Computed values

ReHfSi [P6̄2m], r2SCAN-optimized geometry | PBEsol + Boltzmann transport with a constant mean free path (remark: the same calculation in r2SCAN missed its lab check; so anisotropic that a polycrystal's value can lie far from the mean) | effective carrier density derived from the magnitude of the averaged Hall coefficient at 295 K 0.330 ×10²² cm⁻³ | Hall mobility per nanometre of carrier mean free path (T = 295 K) 5.18 cm²/Vs
Al₈Cu₄Lu [I4/mmm], r2SCAN-optimized geometry | r²SCAN + spin-orbit coupling | average carrier speed at the Fermi level 6.98 ×10⁵ m/s
the reaction Mo(N(CH3)2)2* → Mo(CH3NCH2)(N(CH3)2)* + H* on hexagonal MoSi2(10-11) | non-spin-polarized r²SCAN+rVV10//rev-vdW-DF2 in VASP (remark: the same calculation in rev-vdW-DF2 missed its lab check; these minima needn't be the lowest) | activation barrier of the forward step, referenced to the local minimum just before the saddle point 0.484 eV | reverse activation energy relative to the adjacent product-side local minimum 0.401 eV
SiO₂ (amorphous, dried, strained and exposed Si, free OH: 1.4/nm²), I atom (in HI2Si; bonded to Si; one of 2 alike) of reacted SiH2I2 (split into HI2Si (on O) and H (on Si)), adsorbed at a surface density of 0.69 × 10¹⁴ per cm² | PBEsol ΔSCF on r²SCAN+rVV10 geometries (remark: not checked against measurements; one small patch, and a learned potential made the glass; the surface is metastable, as it has a lower form; other products may be lower) | EB(I 3d5/2) − EB(I 3d5/2, I bonded to Si in SiH₂I₂ gas) -0.71 eV
V_O+H complex in a-InZnO with In:Zn = 1:1, EF at the conduction band edge, referenced to half the total energies of O₂ and H₂ | HISS (remark: a learned potential made the glass; not checked against measurements) | standard deviation of the formation energy over sites, charge state +1 0.31 eV
Co(0001) with adsorbed BH₂Cl | detailed balance with unit sticking on RPBE//rev-vdW-DF2 (remark: the same calculation in rev-vdW-DF2 missed its lab check on binding energies) | log10(k_des/s⁻¹) at 200 °C 5.4 | log10(k_des/s⁻¹) at 300 °C 7.4 | log10(k_des/s⁻¹) at 400 °C 8.8
V₂La₃N₆ [I4/mmm], r2SCAN-optimized geometry | r²SCAN | G/A (ballistic) across (001) 0.0662 ×10¹⁵ S/m² | G/A (ballistic) across (100) 0.286 ×10¹⁵ S/m² | G/A (ballistic) across (110) 0.303 ×10¹⁵ S/m² | G/A (ballistic) across (101) 0.281 ×10¹⁵ S/m² | G/A (ballistic) across (111) 0.300 ×10¹⁵ S/m²
Ta((CH3)3CNH)(NH2) adsorbed on N-terminated ε-TaN(10-11) | rev-vdW-DF2 | maximum Ta-N bond length within the adsorbate 2.18 angstrom | intramolecular C–N bond length of the adsorbed species 1.51 angstrom
IGZO [P2/m], Li incorporated on the Zn sublattice, -1 charge state, Ga and Zn arranged in ordered rows | r²SCAN (remark: such values missed their lab check, which had only other elements) | mean initial-state Ga 2p binding energy shift of 2 atoms at 3.1 Å from the defect centre, relative to the pristine crystal -0.49 eV | initial-state Zn 2p BE shift vs. pristine bulk (one atom, 3.2 Å from defect center) -0.46 eV | mean initial-state Zn 2p binding energy shift of 2 atoms at 3.3 Å from the defect centre, relative to the pristine crystal -0.35 eV | mean initial-state Ga 2p binding energy shift of 4 atoms at 3.3 Å from the defect centre, relative to the pristine crystal -0.39 eV | initial-state In 3d BE shift vs. pristine bulk (one atom, 3.5 Å from defect center) -0.34 eV
reaction AlH2(dmap)* → AlH2* + dmap* on Al-terminated θ-CuAl2(001), dmap: 1-dimethylamino-2-propoxide | optB88-vdW//rev-vdW-DF2 (remark: the same calculation in rev-vdW-DF2 missed its lab check; DFT didn't follow the whole path) | Ea from the adsorbed reactant 1.21 eV | apparent activation barrier, referenced to the gas-phase reactant -1.08 eV
magnesium oxide, vacancy on the Mg sublattice, charge +2, spin 2, about D4h symmetry, nucleus: O with 5 Mg at 2.07 to 2.10 Å, 3.0 Å from the atom with the most spin, mean of 2 alike | PBEsol on HSE06 geometries (remark: HSE06, which gave the structure, may spread the hole too far; not a gapped ground state in this method) | isotropic ¹⁷O HFCC -3.37 MHz | electron–nuclear dipolar coupling constant T for ¹⁷O (A∥ = A_iso + 2T) -6.16 MHz | CQ(¹⁷O) -2.07 MHz | net unpaired spin inside the atomic Voronoi polyhedron 0.270 electrons
N3≡Ga• dangling bond near the SiO₂/GaN polar-face interfaces, 0.7 Å into the GaN from interface 1, the Ga face, (0001), of GaN against SiO2, total charge +1, reaction: Ga-H + H on an anion → bare Ga + H2 | HSE06 (remark: one path at one site in one model; not checked against measurements) | barrier for the forward reaction 0.42 eV | Ea,rev 0.16 eV | energy change of the reaction (products minus reactants) 0.25 eV
bare Ru(0001), reaction CoCp(CO)2 → Co(C5H5)(CO)* + CO* (CoCp(CO)2 = dicarbonyl(cyclopentadienyl)cobalt) at a full inhibitor layer of acetylacetone (enol) (bound by Hacac → C5H7O2* + ½ H2; 2.5 per nm²), less one molecule per cell,, 1.57 nm² cell | rev-vdW-DF2//r²SCAN+rVV10 (remark: not checked against measurements; from a constrained structure, not a true saddle) | ΔETS (vs. separated reactants) -2.09 eV
free-standing (100) slab of antipolar orthorhombic (Pbca) ZrO₂ with 8 cation layers, indices based on a 10.1 × 5.3 × 5.1 Å unit cell, bare surfaces | one-shot HSE06 on r²SCAN+rVV10 orbitals and geometries (remark: not checked against measurements) | γ_surf (mean of both faces) 1.75 J/m2 | energy measured from that of the bulk P21/c monoclinic structure 420.8 meV per cation | parent bulk phase energy with the monoclinic (P21/c) bulk set to zero 54.5 meV per cation
clean Mo(110), reaction [C4H7O]* + Ru(tmm)(CO)3 → [C4H7O]Ru(tmm)(CO)2* + CO (Ru(tmm)(CO)3 = tricarbonyl(trimethylenemethane)ruthenium) at a full inhibitor layer of butanal (bound by butanal → C4H7O* + ½ H2; 5.9 per nm²), supercell area 1.54 nm², p_gas = 10 Pa | transition-state theory on optB88-vdW//r²SCAN+rVV10 (remark: not checked against measurements; a structure isn't fully relaxed; from a constrained structure, not a true saddle; with estimated vibrations) | log10 of the first-order rate constant for reaction of the adsorbed species, in s⁻¹, at 250 °C -34.9
hydroxylated m-HfO₂(1̄11) with 2.3 terminal and 2.3 bridging OH groups per nm², band of the Hf-O stretch of O bonded to C and Hf (mixed with the antisymmetric Hf-O stretch of O bonded to C and two Hf; one mode per cell) at the reacting site after the step O-H* + Hf(OMe)4 → O-Hf(OMe)3* + MeOH, supercell cross-section 1.3 nm² | r²SCAN+rVV10 (remark: not checked against measurements; the product may have lower forms) | out-of-plane IR intensity per cell 8.1 km/mol
sublimation Ir2(cod)2(OEt)2(s) → Ir2(cod)2(OEt)2(g), molecular solid crystallizing in P2/c, primitive cell containing 2 formula units | r²SCAN-D4//rev-vdW-DF2 (remark: the same calculation in rev-vdW-DF2 missed its lab check on differences between like compounds) | sublimation energy excluding zero-point and thermal contributions 140.0 kJ mol⁻¹ | molar enthalpy of sublimation at T = 298 K, taken as the electronic sublimation energy minus 2RT 135.0 kJ mol⁻¹ | D4 dispersion contribution to the static sublimation energy 97.4 kJ mol⁻¹
β-Si₃N₄(0001) with 6.0 NH₂/nm² and 6.0 NH/nm², band of the antisymmetric N-H stretch of hydrogen-bonded NH2 bonded to Si (one mode per cell) at the reacting site before the step N-MoF5* + N2H4 → N-MoF4(NHNH2)* + HF (earlier: MoF6 binds at N-H and loses F as HF; one surface proton had also moved), supercell cross-section 1.5 nm² | PBEsol (remark: not checked against measurements) | out-of-plane IR intensity per cell 18 km/mol
gas-phase dissociation Ni(OMe)⁻ → Ni + OCH3⁻ | ωB97M-V//ωB97X-D3(BJ) (remark: not checked against measurements; the double hybrid and the other functionals disagree; a ground state's spin is unsure; an electronic state is unsure) | E_diss at 0 K 2.45 eV
Ti(N(CH₃)₂)(NH) on N/Ti-terminated TiN(100) | rev-vdW-DF2 (remark: this method missed its lab check) | ΔEf [Ti(s), CH₄(g), NH₃(g), H₂(g) reference] 0.39 eV
N dangling bond (backed by three Ga) with added H near the interface of SiO2 on the polar faces of Al0.25Ga0.75N, 1.1 Å deep in Al₀.₂₅Ga₀.₇₅N, interface 2, N-face (0001̄) Al₀.₂₅Ga₀.₇₅N/SiO₂ | HSE06 (remark: one site in one model) | total spin moment in charge state +1 1 μB | highest Hirshfeld atomic spin density, on O, q = +1 0.73 μB
amorphous In-Ga-Zn oxide (In:Ga:Zn = 1:3:6), Zn atom (neighbours O at 1.93, 1.99, 2.00 and 2.24 Å; H at 1.70 Å; nearest metal Zn at 2.78 Å; 1.7 Å from the defect) at interstitial H (charge 0; as H on metal; nearest metals Zn at 1.7 Å, Zn at 1.7 Å, Zn at 2.6 Å, Zn at 3.3 Å and Ga at 3.4 Å) | LAK on r²SCAN geometries (remark: a learned potential made the glass; the structure isn't a minimum in HSE06; this form is never the stable one in HSE06) | s-orbital spin population in the atom's PAW sphere -0.013 electrons | α minus β p-electron population in the atom's PAW sphere -0.010 electrons | d-projected spin population within the atomic PAW sphere 0.084 electrons
anti-aligned PtS₂ bilayer with a lateral offset midway between those of AbC AcB and AbC BaC stacking, under +2% biaxial strain, stacking listed bottom to top, anions in uppercase | r²SCAN+rVV10 (remark: not checked against measurements) | stacking energy with respect to AbC AcB 25.12 meV per unit cell | perpendicular distance between facing atomic planes of neighbouring layers 2.999 angstrom
clean (2 × 1) Si(001) surface, band of the Si-H stretch of SiH bonded to three Si (one mode per cell) at the reacting site after the step SiH4(g) → SiH3* + H* (at neighbouring atoms of two dimers in one row (bare Si and bare Ge)), supercell cross-section 2.4 nm² | rev-vdW-DF2 (remark: the product may have lower forms) | wave number (harmonic) 2065 cm^-1
a-In-Ga-O (cation ratio In:Ga = 1:1), In atom (neighbours O at 2.06, 2.07, 2.10 and 2.12 Å; nearest metal Ga at 3.18 Å; 2.13 Å from the defect) at an O vacancy (charge +1; the missing O was bonded to 2 In and 1 Ga; nearest metals Ga at 2.0 Å, In at 2.1 Å, In at 2.2 Å, Ga at 3.7 Å and In at 3.7 Å) | r²SCAN (remark: not checked against measurements; a learned potential made the glass; this method's Ga and In couplings were 30 to 70% too small in two measured radicals; the isotropic part lacks core polarization; this form is never the stable one in HSE06) | isotropic hyperfine interaction with the indium-115 nucleus 949 MHz | weakest principal hyperfine coupling to the indium-115 nucleus 922 MHz | ¹¹⁵In hyperfine interaction along the principal axis of second-strongest coupling 927 MHz | ¹¹⁵In hyperfine coupling tensor principal component (largest in magnitude) 998 MHz
the reaction IrCp(CO)2* + H* → Ir(CO)2* + CpH* on Al/Ir-terminated IrAl(110) | harmonic transition-state theory on optB88-vdW//rev-vdW-DF2 (remark: the same calculation in rev-vdW-DF2 missed its lab check on barriers; a much lower path may exist; DFT didn't follow the whole path) | common logarithm of the rate constant of the forward reaction in s⁻¹ per site, at 200 °C and unit coverages -5.0 | common logarithm of the rate constant of the forward reaction in s⁻¹ per site, at 300 °C and unit coverages -1.8 | common logarithm of the rate constant of the forward reaction in s⁻¹ per site, at 400 °C and unit coverages 0.4 | log10 kb (s⁻¹ per site, unit coverages) at 300 °C -3.4
SiH₃I* → SiH₂I* + H* on Si/Ti-terminated Ti₅Si₃(0001) | optB88-vdW//rev-vdW-DF2 (remark: the same calculation in rev-vdW-DF2 missed its lab check; the program warned about an electronic state; an adsorbate has partly split; the barrier may be too low, as DFT didn't follow the whole path; it probably has a faster way to split) | Ea from the adsorbed reactant 0.41 eV
third transition state in the aqueous cleavage of the Si-N bond of Si(NHSiH3)2F-NHSiH3 (a cluster model of silicon nitride) by HO2⁻ (keeping its O-O bond), 3 further explicit waters, etchant at 1 mol/L, associative path; at this point: Si-N breaks | B3LYP-D4/C-PCM | Si–N(leaving group) distance 2.496 angstrom | imaginary frequency magnitude 112 cm^-1
amorphous phase of In-Ga-Zn-O with 4:2:3 cation stoichiometry, O atom (bonded to 1 In, 1 Ga and 1 Zn at 1.85 to 2.15 Å), quenched sample no. 6, free of defects | r²SCAN (remark: such values missed their lab check; a learned potential made the glass) | ¹⁷O quadrupolar coupling constant C_Q 3.79 MHz | electric field gradient asymmetry parameter 0.67
aqueous equilibrium [Ag(S2O3)(H2O)]⁻ + S2O3²⁻ ⇌ [Ag(S2O3)2]³⁻ + H2O, ligand, in any protonation state: thiosulfate | ωB97M-V/SMD//B3LYP-D4 with no outer waters (remark: this method missed its lab check; the method's mean absolute error on like measurements is 8.1 log units) | common logarithm of the equilibrium binding constant at 25 °C 10.8 | ΔG°_rxn(25 °C) -61.8 kJ mol⁻¹
isolated neutral Mg–Hf diatomic system, lowest state found, impact parameter b = 0, vs. Ecm | scalar-relativistic MP2 (remark: not checked against measurements; lacks spin-orbit coupling, which matters here; less sure, as one determinant describes the pair poorly) | classical turning point at 1 eV 2.424 angstrom
boron nitride [F4̄3m], Si incorporated on the B sublattice, charge -1, atom: B with 3 N at 1.52 to 1.57 Å, 1 B at 1.80 Å and 1 Si at 2.07 Å, 2.1 Å from the defect | r²SCAN | net Bader charge on B in the ground state 1.55 e | Bader charge difference Δq of B (defective minus pristine crystal) -0.64 e